Simulation summary

formula; space group; functional; m_e* (DOS) [m_e]; CB effective density of states at 300 K [per cm³]; energy separation to the next conduction band of the same spin [eV]; effective mass of holes [m_e]; m*_DOS,h [m_e]; valence-band effective DOS at 300 K [per cm³]
KNa2NiO2; I4/mmm; r2SCAN meta-GGA; 19; 2e+21; 0.72; 9.3; 7.7; 5.4e+20